Q: What does PBE give for Y2GaIn2As (space group Amm2) (at 0.5 GPa)?
A: The mean density of states in a window of roughly ±0.2 eV centred on EF is 0.360 states/eV per atom.

Task: estimate the LDA result for nickel ditelluride (NiTe2) (space group P-3m1) (on the lattice of PdTe2).
Answer: mean density of states in a window of roughly ±0.2 eV centred on EF 0.568 states/eV per atom and mean Fermi speed 4.973 10⁵ m/s

Q: What does PBEsol give for In2GaSe3 (space group P-3m1) (on the lattice of In2GaTe3) (remark: doubtful)?
A: The mean density of states in a window of roughly ±0.2 eV centred on EF is 0.429 states/eV per atom.

Task: estimate the PBE result for MoPdGe (space group P-62m) (-3% biaxial strain in the (10-10) plane).
Answer: mean density of states in a window of roughly ±0.2 eV centred on EF 0.852 states/eV per atom, ΔE vs. the undeformed cell 23.98 meV atom⁻¹ and average in-plane stress (tensile positive) -8.483 GPa

Task: estimate the r2SCAN result for N4 Ta3 W1 (space group Imm2) (+2% biaxial strain in the (010) plane).
Answer: mean density of states in a window of roughly ±0.2 eV centred on EF 0.264 states/eV per atom, ΔE vs. the undeformed cell 19.69 meV atom⁻¹ and average in-plane stress (tensile positive) 14.48 GPa

Q: What does PBEsol give for rock-salt zirconium carbide (+2.4% biaxial strain in the (110) plane, other dimensions held)?
A: The mean density of states in a window of roughly ±0.2 eV centred on EF is 0.157 states/eV per atom, the mean Fermi speed is 5.394 10⁵ m/s, the ΔE vs. the undeformed cell is 24.91 meV atom⁻¹ and the average in-plane stress (tensile positive) is 12.55 GPa.

Q: What does LDA give for Ag (space group R-3m) (-1.5% uniaxial strain along [1-100])?
A: The mean density of states in a window of roughly ±0.2 eV centred on EF is 0.280 states/eV per atom, the mean Fermi speed is 13.18 10⁵ m/s and the stress along the uniaxial loading direction (positive for tension) is -1.948 GPa.

Task: estimate the PBE+SOC result for Si2CGe (space group R3m).
Answer: mean density of states in a window of roughly ±0.2 eV centred on EF 0.231 states/eV per atom and mean Fermi speed 7.953 10⁵ m/s

Task: estimate the r2SCAN result for In3 Ni2 (space group P-3m1).
Answer: mean density of states in a window of roughly ±0.2 eV centred on EF 0.302 states/eV per atom

Task: estimate the PBEsol+D3(BJ) result for Sn3 Zn1 (space group P63/mmc).
Answer: mean density of states in a window of roughly ±0.2 eV centred on EF 0.487 states/eV per atom

Task: estimate the revPBE result for ZrSnS4 (space group P-4m2) (remark: doubtful).
Answer: mean density of states in a window of roughly ±0.2 eV centred on EF 0.089 states/eV per atom

Task: estimate the PBEsol result for InTe (space group Fm-3m) (at 1 GPa).
Answer: mean density of states in a window of roughly ±0.2 eV centred on EF 0.485 states/eV per atom

Q: What does PBE give for Al2 Ba1 O6 Pb1 (space group P4/mmm) (at 1.5 GPa)?
A: The mean density of states in a window of roughly ±0.2 eV centred on EF is 0.489 states/eV per atom.

Task: estimate the LDA result for Ge2 Ni1 Ru1 (space group P21/m) (+2.4% biaxial strain in the (001) plane).
Answer: mean density of states in a window of roughly ±0.2 eV centred on EF 0.419 states/eV per atom, ΔE vs. the undeformed cell 12.06 meV atom⁻¹ and average in-plane stress (tensile positive) 5.707 GPa

Task: estimate the PBEsol result for Cr6 Ir1 Pd1 (space group P-6m2).
Answer: mean density of states in a window of roughly ±0.2 eV centred on EF 1.387 states/eV per atom

Q: What does PBEsol give for Ni1 Si1 V1 (space group F-43m)?
A: The mean density of states in a window of roughly ±0.2 eV centred on EF is 1.328 states/eV per atom, the mean Fermi speed is 1.433 10⁵ m/s, the DOS spin polarization near EF is 78.33 % and the largest on-site spin moment is 0.677 μB.

Q: What does PBE give for Au1 Ga3 (space group Amm2) (+4.5% biaxial strain in the (001) plane, other dimensions held)?
A: The mean density of states in a window of roughly ±0.2 eV centred on EF is 0.393 states/eV per atom.

Task: estimate the LDA result for Co1 Fe1 Pt1 (space group I4mm).
Answer: mean density of states in a window of roughly ±0.2 eV centred on EF 1.274 states/eV per atom, mean Fermi speed 2.770 10⁵ m/s, DOS spin polarization near EF -42.91 % and largest on-site spin moment 2.609 μB

Q: What does PBEsol give for Co3 Fe2 Ni3 (space group Pmmm) (+1.5% biaxial strain in the (001) plane)?
A: The mean density of states in a window of roughly ±0.2 eV centred on EF is 0.849 states/eV per atom, the DOS spin polarization near EF is -57.84 %, the largest on-site spin moment is 2.646 μB, the ΔE vs. the undeformed cell is 3.035 meV atom⁻¹ and the average in-plane stress (tensile positive) is 3.251 GPa.

Task: estimate the r2SCAN result for ordered W0.5Mo0.5 (space group Cmme) (+1% biaxial strain in the (100) plane).
Answer: mean density of states in a window of roughly ±0.2 eV centred on EF 0.485 states/eV per atom, mean Fermi speed 7.618 10⁵ m/s and average in-plane stress (tensile positive) 5.261 GPa

Task: estimate the r2SCAN+rVV10 result for HfNb2TiC4 (space group C2/m) (-1% biaxial strain in the (100) plane).
Answer: mean density of states in a window of roughly ±0.2 eV centred on EF 0.309 states/eV per atom

Q: What does PBEsol give for CoNi2Si6 (space group Immm) (+2% uniaxial strain along [100], other dimensions held)?
A: The mean density of states in a window of roughly ±0.2 eV centred on EF is 0.162 states/eV per atom.

Task: estimate the r2SCAN result for Fe1 S3 Y1 (space group Pm-3m).
Answer: mean density of states in a window of roughly ±0.2 eV centred on EF 0.596 states/eV per atom, DOS spin polarization near EF -66.26 % and largest on-site spin moment 2.735 μB

Q: What does r2SCAN give for Al5 Ta3 (space group Pmmm) (+5.4% shear strain between [010] and [100])?
A: The mean density of states in a window of roughly ±0.2 eV centred on EF is 0.439 states/eV per atom.

Task: estimate the PBEsol result for Al1 P3 Sc2 (space group P-6m2).
Answer: mean density of states in a window of roughly ±0.2 eV centred on EF 0.190 states/eV per atom

Task: estimate the PBE+D3(BJ) result for As1 B4 N3 (space group Pmm2).
Answer: mean density of states in a window of roughly ±0.2 eV centred on EF 0.056 states/eV per atom

Q: What does LAK give for Pd3 Pt1 Ru2 Si3 (space group Amm2) (+1% biaxial strain in the (001) plane)?
A: The mean density of states in a window of roughly ±0.2 eV centred on EF is 0.490 states/eV per atom.

Q: What does PBEsol give for K1 Pb2 Sc1 Se6 (space group Amm2)?
A: The mean density of states in a window of roughly ±0.2 eV centred on EF is 0.196 states/eV per atom.

Q: What does PBEsol give for MnCoAl2 (space group P4/mmm) (-2.4% biaxial strain in the (110) plane)?
A: The mean density of states in a window of roughly ±0.2 eV centred on EF is 0.624 states/eV per atom, the mean Fermi speed is 3.196 10⁵ m/s, the DOS spin polarization near EF is -60.10 %, the largest on-site spin moment is 1.490 μB, the ΔE vs. the undeformed cell is 12.63 meV atom⁻¹ and the average in-plane stress (tensile positive) is -7.349 GPa.

Task: estimate the SCAN result for Ge1 Si1 Ta1 (space group Fdd2).
Answer: mean density of states in a window of roughly ±0.2 eV centred on EF 0.268 states/eV per atom

Q: What does PBEsol give for C1 Mo2 N3 Nb2 (space group I4/mmm) (at 10 GPa)?
A: The mean density of states in a window of roughly ±0.2 eV centred on EF is 0.534 states/eV per atom.

Task: estimate the PBEsol result for Ir1 Ru5 (space group R32) (-3% uniaxial strain along [11-20]).
Answer: mean density of states in a window of roughly ±0.2 eV centred on EF 0.807 states/eV per atom, ΔE vs. the undeformed cell 21.61 meV atom⁻¹ and stress along the uniaxial loading direction (positive for tension) -17.64 GPa